crystal  system  theory  remark  result
rock-salt ZnO doped with 8.33 at.% Sr (cation basis)  stress-free, one quasi-random Zn44Sr4O48 cell  r²SCAN+rVV10  -  cell volume normalised by the number of cation sites 20.60 Å³
wurtzite Al0.75Sc0.25N doped with Mg on 12.5% of cation sites and charge-compensated by vacancies on 4.17% of the N sites  stress-free, one quasi-random Al30Sc12Mg6N46 cell  r²SCAN+rVV10  -  cell volume normalised by the number of cation sites 23.16 Å³; c/a axial ratio 1.528; mean wurtzite internal parameter u 0.4046
tetragonal (P42/nmc) Hf0.5Zr0.5O2 with Y on 12.5% of the cation sites and compensating vacancies on 3.12% of the O sites  clamped to the polar phase's (001) plane at -2% biaxial strain, in its own lowest orientation, one quasi-random Hf14Zr14Y4O62 cell  r²SCAN+rVV10  -  cell volume normalised by the number of cation sites 33.19 Å³; mean in-plane stress (tensile positive) -4.8 GPa
non-polar orthorhombic (Pbcn) HfO2 with Zr on 50% of the cation sites, with the dopants filling adjacent cation planes in turn, normal to the polar phase's b axis  stress-free, Hf16Zr16O64 cell  r²SCAN+rVV10  -  cell volume normalised by the number of cation sites 36.67 Å³
t-phase (P42/nmc) HfO2 with Y and Ti dopants on 12.5% and 6.25% of the cation sites and compensating vacancies on 3.12% of the O sublattice  stress-free, one quasi-random Hf26Y4Ti2O62 cell  r²SCAN+rVV10  the tetragonal cell is distorted, and is tetragonal only on average  cell volume normalised by the number of cation sites 33.17 Å³
Zn and Si co-doped wurtzite GaN (16.7% and 16.7% of cation sites, respectively)  stress-free, one quasi-random Ga32Zn8Si8N48 cell  r²SCAN+rVV10  -  cell volume normalised by the number of cation sites 22.01 Å³; c/a axial ratio 1.629; mean wurtzite internal parameter u 0.3763
polar orthorhombic (Pca21) Hf0.5Zr0.5O2 with Nb on 12.5% of the cation sites and compensating vacancies on 3.12% of the cation sites  stress-free, one quasi-random Zr14Hf13Nb4O64 cell, uniform polarization reversal with oxygen crossing the cation planes, through Pbcm  r²SCAN+rVV10  -  VTS per cation 32.50 Å³; calculated bandgap energy (at the transition state) 3.45 eV
antipolar orthorhombic (Pbca) ZrO2 doped with 6.25 cat.% Be, charge-compensated by oxygen vacancies on 3.12% of the O sites  stress-free, one quasi-random Zr30Be2O62 cell  r²SCAN+rVV10  -  cell volume normalised by the number of cation sites 33.66 Å³
polar orthorhombic (Pca21) ZrO2 with Al on 12.5% of the cation sites and compensating vacancies on 3.12% of the O sites  stress-free, one quasi-random Zr28Al4O62 cell  r²SCAN+rVV10  the polar phase is strongly distorted  cell volume normalised by the number of cation sites 33.34 Å³; average anion off-centring along the polar direction, relative to the fluorite sites 0.171 Å
polar o-Hf0.5Zr0.5O2 with 12.5% of the cations replaced by Lu and 3.12% of the O sites left vacant as compensation  stress-free, one quasi-random Hf14Zr14Lu4O62 cell, uniform polarization reversal with the polar and spacer layers swapping roles  r²SCAN+rVV10  -  VTS per cation 33.99 Å³; calculated bandgap energy (at the transition state) 4.15 eV
yttrium-doped tetragonal Hf0.5Zr0.5O2 (space group P42/nmc) with Y on 6.25% of its cation sites and compensating vacancies on 1.56% of its O sites  clamped to the polar phase's (001) plane at -3% biaxial strain, in its own lowest orientation, one quasi-random Hf15Zr15Y2O63 cell  r²SCAN+rVV10  -  cell volume normalised by the number of cation sites 32.66 Å³; mean in-plane stress (tensile positive) -9.3 GPa
planar-constrained hexagonal h-AlN with 16.7% of the cations replaced by Lu  clamped to the wurtzite phase's (0001) plane at -1% biaxial strain, one quasi-random Al40Lu8N48 cell  r²SCAN+rVV10  -  cell volume normalised by the number of cation sites 20.20 Å³; c/a axial ratio 1.458; mean in-plane stress (tensile positive) -34.8 GPa
ZrO2 (Pca2₁) doped with Si at 6.25% of the cation sublattice  clamped to the polar phase's (111) plane at -1% biaxial strain, in its own lowest orientation, one quasi-random Zr30Si2O64 cell  r²SCAN+rVV10  -  cell volume normalised by the number of cation sites 33.49 Å³; mean in-plane stress (tensile positive) -3.9 GPa
polar o-HfO2 with 3.12% of the cations replaced by Sr and 1.56% of the O sites left vacant as compensation  (111) film at -3% biaxial strain, one quasi-random Hf31SrO63 cell, uniform polarization reversal with the polar and spacer layers swapping roles  r²SCAN+rVV10  -  VTS per cation 33.05 Å³; calculated bandgap energy (at the transition state) 4.30 eV
monoclinic P21/c Hf0.5Zr0.5O2 doped with 6.25% Si on the cation sites  clamped to the polar phase's (111) plane at -3% biaxial strain, in its own lowest orientation, one quasi-random Hf15Zr15Si2O64 cell  r²SCAN+rVV10  the monoclinic phase is strongly distorted  cell volume normalised by the number of cation sites 33.89 Å³; mean in-plane stress (tensile positive) -4.1 GPa
Mg and Ti co-doped wurtzite GaN (12.5% and 12.5% of cation sites, respectively)  stress-free, one quasi-random Ga36Mg6Ti6N48 cell, uniform polarization reversal through the layered hexagonal structure  r²SCAN+rVV10  -  VTS per cation 22.27 Å³; axial ratio c/a at the transition state 1.359; calculated bandgap energy (at the transition state) 1.70 eV